Q: What does EAM (force field) give for the (110) surface of Fe3Pt2Ni (P4/mmm) (11.2 Å film)?
A: The surface energy γ is 2.39 J/m².